{"formula": "monoclinic Y4PSe2Te", "sg": "#10", "xc": "DFT-PBEsol", "DOS near EF (about ±0.2 eV) [states/eV per atom]": 0.379}
{"formula": "tetragonal Au2PbSb", "sg": "#123", "case": "in the unit cell of Au2SnSb", "xc": "DFT (r2SCAN)", "DOS near EF (about ±0.2 eV) [states/eV per atom]": 0.417, "Fermi velocity averaged over the Fermi surface [10⁵ m/s]": 11.74}
{"formula": "tetragonal PbO2", "sg": "#141", "case": "under biaxial strain of +2% in the (100) plane", "xc": "optPBE-vdW", "DOS near EF (about ±0.2 eV) [states/eV per atom]": 0.695, "total energy per atom referenced to zero strain [meV atom⁻¹]": 6.084, "average in-plane stress (tensile positive) [GPa]": 2.912}
{"formula": "rhombohedral Cu2PdSn", "sg": "#160", "case": "under 2.5 GPa", "xc": "EV93", "DOS near EF (about ±0.2 eV) [states/eV per atom]": 0.315}
{"formula": "Co5Hg", "sg": "Cmmm", "xc": "DFT-PBEsol", "DOS near EF (about ±0.2 eV) [states/eV per atom]": 1.123, "spin polarisation near the Fermi level [%]": -66.26, "polycrystalline shear modulus in the Voigt-Reuss-Hill approximation [GPa]": 84.11, "isotropic Young's modulus in the Voigt–Reuss–Hill (VRH) scheme [GPa]": 221.1, "maximum local spin moment [μ_B]": 1.620, "Poisson's ratio (Hill)": 0.314}
{"formula": "tetragonal Ni2Al3", "sg": "#139", "case": "+2.4% [100] uniaxial strain, lateral dimensions fixed", "xc": "DFT (r2SCAN)", "DOS near EF (about ±0.2 eV) [states/eV per atom]": 0.254, "total energy per atom referenced to zero strain [meV atom⁻¹]": 3.995, "axial stress under uniaxial loading (tensile positive) [GPa]": 4.286}
{"formula": "trigonal Zr3TaSn2", "sg": "#164", "xc": "WC", "DOS near EF (about ±0.2 eV) [states/eV per atom]": 0.642}
{"formula": "rhombohedral Ni3InSnS2", "sg": "#166", "xc": "hybrid DFT (HSE06)", "DOS near EF (about ±0.2 eV) [states/eV per atom]": 0.299}
{"formula": "RhFe7", "sg": "Fm-3m", "case": "on the lattice of RhNi7", "xc": "r2SCAN-L", "DOS near EF (about ±0.2 eV) [states/eV per atom]": 1.283, "spin polarisation near the Fermi level [%]": -26.58, "maximum local spin moment [μ_B]": 2.654}
{"formula": "tetragonal FePt6Ni", "sg": "#123", "case": "(001)-plane biaxial strain: +2%, cell clamped out of plane", "xc": "SCAN+rVV10", "DOS near EF (about ±0.2 eV) [states/eV per atom]": 0.892, "maximum local spin moment [μ_B]": 3.552}
{"formula": "HfVS4", "sg": "P-3m1", "xc": "rVV10", "DOS near EF (about ±0.2 eV) [states/eV per atom]": 0.326, "spin polarisation near the Fermi level [%]": 90.71, "maximum local spin moment [μ_B]": 1.131, "MCA energy (positive for easy-axis anisotropy) [meV atom⁻¹]": -0.008, "MCA energy density (+ easy axis, − easy plane) [MJ/m³]": -0.066, "orbital moment m_orb of the most strongly magnetic element [μ_B]": -0.014}
{"formula": "NdNiAl2", "sg": "Cmcm", "xc": "DFT-PBEsol", "DOS near EF (about ±0.2 eV) [states/eV per atom]": 2.164, "spin polarisation near the Fermi level [%]": 71.66, "maximum local spin moment [μ_B]": 3.114}